* Y3CoAl3 (C2/m): r²SCAN bulk modulus K 68 GPa